DFT results

Q: What does PBEsol give for Ga5Al3N6As2 (P3m1)?
A: The DOS within ~0.4 eV of E_F is 0.151 states/eV per atom.

Q: What does HSE06+D3 give for an ultrathin sheet of 4H-silver iodide (3-layer slab)?
A: The calculated E_g is 2.79 eV.
Experimentally, bulk AgI (phase not stated) has a band gap of 2.9 eV (approximate).

Task: estimate the PBEsol result for cesium hexachlorotantalate (CsTaCl6) (C2/m).
Answer: CBM effective mass 1.51 m_e

Q: What does HSE06 give for the (010) surface of TiNbMo4 (Cmmm) (14.3 Å film)?
A: The calculated E_g is 0.00 eV.